RuCo₂CuRh₂Al₆ [Pmm2, no. 25] by PET-OMat-S (machine-learned potential) => mean atomic volume 12.9 A^3/atom
NaAlSe₂ [I4̄2d, no. 122] by PET-MAD-S 1.6 (machine-learned potential) => B_0 31 GPa
Ti₃TaAl₂C₂ [P3m1, no. 156] by r²SCAN => mean atomic volume 13.9 A^3/atom
LiY₂Cu₂ [P4/mbm, no. 127], under 8 GPa by HISS => mean atomic volume 19.5 A^3/atom
VMo3Au2 [P1] by GGA-PBEsol => mass density 13.14 g cm⁻³, mean NN distance 2.629 angstrom, a-axis length 2.692 angstrom, b-axis length 5.292 angstrom, c 6.879 angstrom, average distance from the Mo site to its first coordination shell 2.850 angstrom
In₆TeSe₂S₃ [P3m1, no. 156], under uniaxial strain of -1% in the [112̄0] direction by optPBE-vdW => energy relative to the unstrained structure 0.502 meV per atom, stress along the uniaxial loading direction (positive for tension) -0.522 GPa
gamma′-Ni₃Al [Pm3̄m, no. 221] by PET-OMat-S (machine-learned potential) => mean atomic volume 11.2 A^3/atom
AlBN₂ [P6̄m2, no. 187] by rev-vdW-DF2 => mean atomic volume 12.4 A^3/atom
Sr3HgSb2O9 [P-3m1] by HSE06 => calculated smallest valence-to-conduction band gap at the same k-point 1.579 eV
ScNiCr₂O₆ [R3, no. 146], under uniaxial strain of -2.4% in the [112̄0] direction by MACE-MPA-0 (machine-learned potential) => mean atomic volume 10.3 A^3/atom
SrIn₂S₄ [I422, no. 97] by HSE06 => calculated smallest valence-to-conduction band gap at the same k-point 3.402 eV, G_VRH 17.82 GPa, VRH-averaged elastic modulus E 44.86 GPa, c11 47.67 GPa, c12 18.51 GPa, c13 12.66 GPa
TaPb2 [Fddd], +2% uniaxial strain along [010] by r²SCAN => DOS near E_F (about ±0.4 eV) 0.520 states/eV per atom, energy relative to the unstrained structure 3.708 meV per atom, stress along the uniaxial loading direction (positive for tension) 2.268 GPa
CuAu-I-type NiMn, at the lattice parameters of RuMn by GGA-PBEsol => B_0 97 GPa
VAu₃ [Pm3̄m, no. 221] by LDA (remark: doubtful) => G_VRH 25.62 GPa, VRH-averaged elastic modulus E 73.37 GPa, ν_H 0.432, longitudinal wave velocity of the polycrystalline aggregate 3.621 km/s, isotropic aggregate V_S 1.254 km/s, Debye temperature Θ_D from the average sound velocity 167.2 K
ZnIn₄P₄Se [R3m, no. 160], at the lattice parameters of ZnIn₄P₄S by HSE06 => calculated smallest valence-to-conduction band gap at the same k-point 1.488 eV
Ge₃SnC₆ [R3m, no. 160] by vdW-DF2 => E_form 0.85 eV/atom
FeRh₃Ni₃ [I4mm, no. 107] by GGA-PBEsol => E_form 0.04 eV/atom
La₄Zn₃ [R3̄, no. 148] by GGA-PBEsol (remark: without LO-TO splitting) => ω_max(Γ) 134 cm⁻¹
SrTaNO₂ [P4mm, no. 99] by SCAN => E_form -2.66 eV/atom
WIrCo₂ [Cmcm, no. 63], (010)-plane biaxial strain: +1.6% by r²SCAN => net magnetic moment μ 0.41 Bohr magnetons per atom
Hf2ZrSnS8 [P1] by HSE06+D3(BJ) => calculated band gap 1.12 eV
B2 TiRu [Pm3̄m, no. 221], under uniaxial strain of +1.5% in the [111] direction by LDA => calculated band gap 0.00 eV; vs experiment: unstrained TiRu (B2, Pm-3m): band gap 0 eV (a metal, no gap)
Ba₃Mg₂Cu₂Sb₄ [P3̄m1, no. 164] by vdW-DF3-opt2 (remark: without LO-TO splitting) => ω_max(Γ) 248 cm⁻¹
MnNiV₂O₇ [C2, no. 5], under uniaxial strain of -4.5% in the [001] direction by PBE0 (remark: not the ground state) => net magnetic moment μ 0.64 Bohr magnetons per atom